DFT results

host Hf-O bond close to the interface of an amorphous HfO2 film on amorphous SiO2, 0.9 Å into the amorphous HfO2 from interface 2, total charge 0, reaction: Hf-O + H2 → Hf-H + H-O by RPBE (remark: one path at one site in one model; the bonds that change differ from those named; not checked against measurements) -> energy of the initial state relative to the neutral site alone and H2 in the gas 0.85 eV, energy of the transition state relative to the neutral site alone and H2 in the gas 2.10 eV, energy of the final state relative to the neutral site alone and H2 in the gas 1.40 eV
O vacancy close to the SiO2/Si0.25Ge0.75(001) interface, with unstrained Si0.25Ge0.75, 1.4 Å into the amorphous SiO2 from interface 1, total charge 0, reaction: Si-Si + H2 → Si-H + H-Si by r2SCAN+rVV10 (remark: one path at one site in one model; the reactants have a lower arrangement; not checked against measurements) -> energy of the initial state relative to the neutral site alone and H2 in the gas -0.07 eV
a regular In-O bond near the interface of Al2O3 on In-terminated InP(001), 0.5 Å into the amorphous Al2O3 from interface 1, the upper cation-terminated (001) face of InP against Al2O3, total charge 0, reaction: In-O + H2 → In-H + H-O by HISS (remark: one path at one site in one model; the bonds that change differ from those named; may include a change elsewhere in the stack; not checked against measurements) -> energy of the initial state relative to the neutral site alone and H2 in the gas 0.58 eV, energy of the transition state relative to the neutral site alone and H2 in the gas 0.93 eV
a regular Si-N bond near the interface of nitrided SiO2 on Si(001), 0.0 Å into the amorphous SiO2 from interface 2, total charge 0, reaction: Si-N + H2 → Si-H + H-N by r2SCAN+rVV10 (remark: one path at one site in one model; not checked against measurements) -> energy of the initial state relative to the neutral site alone and H2 in the gas 0.43 eV, energy of the transition state relative to the neutral site alone and H2 in the gas 2.13 eV, energy of the final state relative to the neutral site alone and H2 in the gas 1.04 eV